DFT results

HSE06 predicts that the (100) K3OBr surface in P4/mbm, tetragonal (d_slab = 10.9 Å) has a surface energy γ of 0.26 J m⁻².

PBEsol gives the (110) ordered Ba0.5Sr0.5Te surface in P4/mmm, tetragonal (d_slab = 13.6 Å) a surface energy γ of 0.29 J m⁻².

PBEsol predicts that the (110) MgSc5Ir4 surface in P4/mmm, tetragonal (d_slab = 4.4 Å) has a surface energy γ of 1.55 J m⁻².

r²SCAN+rVV10 predicts that the (11-20) surface of CaLaNi4Ge2 in P-6m2 (6.1 Å film) (remark: doubtful: it includes the strain energy of another functional's geometry) has a surface energy γ of 1.56 J m⁻².

r²SCAN+rVV10 predicts that the (10-10) surface of LaScCu4 in P6/mmm (7.3 Å film) has a surface energy γ of 1.57 J m⁻².

r²SCAN gives the (010) Ba3MgGe2 surface in Ibam, orthorhombic (d_slab = 23.0 Å) a surface energy γ of 0.43 J m⁻².

PBEsol+D3(BJ) predicts that the (11-20) ordered In0.4Al0.6P surface in R3m, rhombohedral (d_slab = 4.0 Å) (remark: doubtful: it includes the strain energy of another functional's geometry) has a surface energy γ of 0.92 J m⁻².

LDA gives the (001) SrCaInN surface in Cmcm, orthorhombic (d_slab = 9.9 Å) (remark: doubtful: it includes the strain energy of another functional's geometry) a surface energy γ of 0.86 J m⁻².